{"compound": "low-density a-InGaZnO₄ model with ρ = 5.53 g·cm⁻³", "system": "O atom (neighbours Ga at 1.92 Å (which has 3 O), Zn at 1.99 Å (4 O), Zn at 2.13 Å (4 O), In at 2.25 Å (4 O); 2.93 Å from the defect) at an O vacancy holding one H (charge 0; as H on metal; the missing O was bonded to 2 In and 1 Ga; nearest metals Ga at 1.7 Å, In at 2.6 Å, Ga at 2.9 Å, Zn at 3.2 Å and Ga at 3.5 Å)", "method": "LAK on r2SCAN geometries", "remark": "a learned potential made the glass; it may ionize in a larger cell; this form is never the stable one in HSE06", "s contribution to the local spin moment in the PAW sphere [electrons]": 0.012, "spin-up minus spin-down p occupancy of the atom's PAW sphere [electrons]": 0.058}